tetragonal Sr₂Cu [I4/mcm], (101) surface plane, 7.7 Å film by HSEsol → computed bandgap energy 0.0 eV